Computed values

r²SCAN0 predicts that C15 NbCr2 (space group Fd-3m) has a spin contribution to the Nb magnetic moment of 1.62 Bohr magnetons and a spin contribution to the Cr magnetic moment of 2.84 Bohr magnetons.
r²SCAN gives C14 NbFe2 a spin contribution to the Nb magnetic moment of 0.28 Bohr magnetons and a spin contribution to the Fe magnetic moment of 2.60 Bohr magnetons.